Calculated properties

* AlZn2Ni3 (101) (space group P4/mmm), 10.7 Å thick layer: GGA-PBE E_surf 1.8 J/m²
* Mo3W (010) (space group Immm), 8.9 Å thick layer: GGA-PBEsol E_surf 3.2 J/m²
* rock salt lead(II) selenide (001) (space group Fm-3m), 15.3 Å thick layer: PW91 E_surf 0.2 J/m²
* Nb2CTe (100) (space group Imm2), 9.6 Å thick layer: GGA-PBE E_surf 0.8 J/m²
* CSi4 (space group C2/m), (010) surface, 7.0 Å film: MACE-MPA-0 (machine-learned potential) E_surf 1.0 J/m²
* BiIn2 (11-20) (space group P63/mmc), 5.5 Å thick layer: PET-OMat-S (machine-learned potential) E_surf 0.3 J/m²
* Co (cobalt metal) (space group Fm-3m), (110) slab, 3.7 Å thick layer: SevenNet-l3i5 (machine-learned potential) E_surf 2.4 J/m² [experimental value: Co (Fm-3m): mean surface energy = 2.282 J/m² (high temperature, near melting point)]
* FeCo (010) (space group Cmmm), 10.0 Å thick layer: LDA (remark: doubtful: it includes the strain energy of another functional's geometry) E_surf 2.8 J/m²
* In2Au (110) (space group Fm-3m), 6.9 Å thick layer: PET-OMAD-S (machine-learned potential) E_surf 0.7 J/m²
* Cu3Au-type Ni3Mn (111), 8.2 Å thick layer: PET-OMat-S (machine-learned potential) E_surf 2.1 J/m²
* Hf (hafnium metal) (space group Fm-3m), (110) slab, 4.7 Å thick layer: CHGNet 0.3.0 (machine-learned potential) E_surf 1.6 J/m²
* NbNaSeS (11-20) (space group P-6m2), 6.8 Å thick layer: LDA E_surf 1.4 J/m²
* HfTiO4 (hafnium titanate) (space group P2/c), (001) slab, 10.3 Å thick layer: GGA-PBE E_surf 1.0 J/m²
* CuPt-ordered Ga2AsSb (11-20), 8.5 Å thick layer: PBE+D3 (remark: doubtful: it includes the strain energy of another functional's geometry) E_surf 0.6 J/m²
* MnMo (010) (space group Cmmm), 6.4 Å thick layer: MACE-MPA-0 (machine-learned potential) E_surf 2.5 J/m²
* W2TaTi (010) (space group Cmm2), 9.0 Å thick layer: LDA E_surf 2.9 J/m²